{"compound": "SnGe2Te3", "space_group": "#1", "system": "P1 configuration, 50% heteroatomic pairs", "method": "optB88-vdW", "ΔEf [eV per atom]": -0.20}
{"compound": "beta-SnS", "space_group": "Cmcm", "method": "rev-vdW-DF2", "ΔEf [eV per atom]": -0.59, "experimental value": "SnS (Pnma): formation enthalpy -100 kJ/mol, or -0.518 eV/atom (298 K)"}